Calculated properties

BiMg2HgAl5Te9 (space group P1); r2SCAN+rVV10; elastic shear modulus: 18 GPa; elastic modulus: 46 GPa
La5Ge3C (space group P6_3/mcm); r²SCAN; total magnetic moment per atom: 0.0 Bohr magnetons per atom
Ba3SnO4 (space group Pmn21), interstitial H; r2SCAN, against HSE06's band edges; donor level below the CBM: 1.14 eV; depth of the deepest CTL from the closest band edge: 1.14 eV; acceptor energy level EA measured from the top of the valence band: 1.76 eV; formation energy of H_i⁺ at the VBM: -1.25 eV
YTh5 (space group P-3m1); r²SCAN; average volume per atom: 32 Å^3/atom
Hf2Ta4Rh5Ir2Sb7(10-1) surface (space group P1); r²SCAN (remark: may be polar); surface energy per unit area: 1.8 J/m²
Li2Mg3BeIn2Te8 (space group P-4); HSE; calculated SOC-corrected band gap: 2.33 eV
ordered Ga0.25Al0.75GeAsO6 (space group Pmm2); r2SCAN+rVV10; total magnetic moment per atom: 0.0 Bohr magnetons per atom
CsGa(SO4)2 (space group P-3); HSE; calculated energy band gap: 7.2 eV